{"compound": "clean (0001) surface of ruthenium", "system": "band of the symmetric Ru-C stretch of CH3 bonded to three Ru (one mode per cell) at the reacting site after the step GaMe3 → GaMe2* + Me*, 1.0 nm² surface cell", "method": "rev-vdW-DF2", "remark": "the product may have lower forms", "mean bond length ⟨r⟩ of the stretching bonds [Å]": 2.290}
{"compound": "(2×1)-reconstructed Ge(100) surface with each dimer atom capped by a single H", "system": "band of the N-C stretch of CH3 bonded to N (mixed with the C-C stretch of CH3 bonded to C; rock of CH3 bonded to C; one mode per cell) at the reacting site after the step Ge-H* + Hf(NEtMe)4 → Ge-NEtMe* + HfH(NEtMe)3, 1.3 nm² surface cell", "method": "r2SCAN+rVV10", "remark": "the product may have lower forms", "mean bond length ⟨r⟩ of the stretching bonds [Å]": 1.456, "axial component of the bond's Cartesian interatomic force constant [eV/Å²]": 19.8, "proportion of the band due to the named motion [%]": 36}
{"compound": "(101) surface of α-cristobalite SiO2 with 4.9 Q³ silanols/nm²", "system": "band of the Hf-O stretch of OH bonded to Hf (mixed with the motion of the slab's own bonds; the highest in wavenumber of 3 such; one mode per cell) at the reacting site before the step Hf-O-H* + GaMe3 → Hf-O-GaMe2* + CH4 (earlier: HfCl4 binds at O-H and loses Cl as HCl, then H2O replaces the grafted group's Cl with OH, releasing HCl (three times)), 1.6 nm² surface cell", "method": "PBEsol", "mean bond length ⟨r⟩ of the stretching bonds [Å]": 1.915}
{"compound": "HfO2 (amorphous, surface OH: 6.7 nm⁻²)", "system": "band of the symmetric Hf-O stretch of OH bonded to two Hf (2 modes per cell) at the reacting site after the step O-H* + HfCl4 → O-HfCl3* + HCl, 1.2 nm² surface cell", "method": "r2SCAN+rVV10", "remark": "one small patch, and a learned potential made the glass; the product may have lower forms", "mean bond length ⟨r⟩ of the stretching bonds [Å]": 2.133, "axial component of the bond's Cartesian interatomic force constant [eV/Å²]": 7.6}
{"compound": "hydroxylated α-Al2O3(0001), with 15.3 bridging OH per nm²", "system": "band of the antisymmetric Al-O stretch of O bonded to three Al (one mode per cell) at the reacting site after the step O-SiMe3* + AlMe3 → O-AlMe2* + SiMe4 (earlier: SiMe3(NMe2) binds at O-H and loses NMe2 as HNMe2), 1.4 nm² cell", "method": "rev-vdW-DF2", "remark": "the product may have lower forms", "mean bond length ⟨r⟩ of the stretching bonds [Å]": 1.802}
{"compound": "amorphous Si3N4 with 4.3 NH2/nm² and 4.3 NH/nm²", "system": "band of the symmetric N-H stretch of hydrogen-bonded NH2 bonded to Si (one mode per cell) at the reacting site after the step N-H* + HfCl4 → N-HfCl3* + HCl, 1.2 nm² surface cell", "method": "PBEsol", "remark": "one small patch, and a learned potential made the glass; the product may have lower forms", "mean bond length ⟨r⟩ of the stretching bonds [Å]": 1.025}
{"compound": "bare GaN(10-10)", "system": "band of the antisymmetric C-H stretch of CH3 bonded to Si (the 3rd highest in wavenumber of 3 such; 2 modes per cell) at the reacting site after the step SiMe3(NMe2) → SiMe3* + NMe2*, 1.0 nm² cell", "method": "PBEsol", "remark": "the product may have lower forms", "mean bond length ⟨r⟩ of the stretching bonds [Å]": 1.109}
{"compound": "otherwise H-covered Si(110)", "system": "band of the Si-Cl stretch of Cl bonded to Si (one mode per cell) at the reacting site before the step Cl* + H* → HCl(g) (at two bonded surface atoms (Si-Cl and Ge-H)), 1.3 nm² cell", "method": "PBEsol", "mean bond length ⟨r⟩ of the stretching bonds [Å]": 2.093}
{"compound": "zinc-blende ZnS(110), with one H2S for each top Zn, a third of them split into SH and H", "system": "band of the free S-H stretch of hydrogen-bonded SH2 bonded to Zn (one mode per cell) at the reacting site before the step S-H* + HfCl4 → S-HfCl3* + HCl, 1.2 nm² cell", "method": "PBEsol", "mean bond length ⟨r⟩ of the stretching bonds [Å]": 1.360}
{"compound": "bare Mo(110)", "system": "band of the symmetric C-H stretch of CH3 bonded to three Mo (one mode per cell) at the reacting site after the step AlMe2(OiPr) → AlMe(OiPr)* + Me*, 1.1 nm² cell", "method": "PBEsol", "remark": "the product may have lower forms", "mean bond length ⟨r⟩ of the stretching bonds [Å]": 1.137}
{"compound": "bare TiN(100)", "system": "band of the Hf-Cl stretch of Cl bonded to Hf and Ti (2 modes per cell) at the reacting site after the step HfCl4 → HfCl3* + Cl*, 1.2 nm² surface cell", "method": "rev-vdW-DF2", "remark": "the product may have lower forms", "mean bond length ⟨r⟩ of the stretching bonds [Å]": 2.377}
{"compound": "clean (111) surface of iridium", "system": "band of the symmetric C-H stretch of CH3 bonded to Ir (one mode per cell) at the reacting site before the step Me* + H* → CH4 (earlier: CH4 dissociates at a bond to H), 1.0 nm² surface cell", "method": "PBEsol", "mean bond length ⟨r⟩ of the stretching bonds [Å]": 1.101}
{"compound": "AlN(10-10) with 1 ML NH2 atop surface Al and 1 ML H atop surface N (one per site)", "system": "band of the Al-N stretch of NH2 bonded to Al and Hf (2 modes per cell) at the reacting site after the step N-H* + N-Hf(NH2)3* → (N)2Hf(NH2)2* + NH3 (earlier: HfCl4 binds at N-H and loses Cl as HCl, then NH3 replaces the grafted group's Cl with NH2, releasing HCl (three times)), 0.9 nm² surface cell", "method": "PBEsol", "remark": "the product may have lower forms", "mean bond length ⟨r⟩ of the stretching bonds [Å]": 1.891}
{"compound": "clean (0001) surface of cobalt", "system": "band of the Mo-Cl stretch of Cl bonded to Co and Mo (mixed with the symmetric Co-O stretch of O bonded to two Co and Mo; 2 modes per cell) at the reacting site after the step MoO2Cl2 → MoOCl2* + O*, 0.8 nm² surface cell", "method": "rev-vdW-DF2", "remark": "the product may have lower forms", "mean bond length ⟨r⟩ of the stretching bonds [Å]": 2.348}
{"compound": "InGaZnO4 (amorphous, surface OH: 6.9 nm⁻²)", "system": "band of the O-H stretch of OH bonded to Ga (one mode per cell) at the reacting site before the step O-H* + SiMe3(NMe2) → O-SiMe3* + HNMe2, 1.2 nm² surface cell", "method": "r2SCAN+rVV10", "remark": "one small patch, and a learned potential made the glass", "mean bond length ⟨r⟩ of the stretching bonds [Å]": 0.961, "axial component of the bond's Cartesian interatomic force constant [eV/Å²]": 50.2}